DFT results

* 4H-silicon carbide, scandium at the silicon position neighboring phosphorus at the silicon position, in its lowest form at each charge: DD-r2SCAN (remark: not checked against measurements) lowest principal value of the elastic dipole (positive if it expands the crystal) (charge 0) 5.0 eV, middle principal value of the elastic dipole (positive if it expands the crystal) (charge 0) 11.0 eV, highest principal value of the elastic dipole (positive if it expands the crystal) (charge 0) 14.8 eV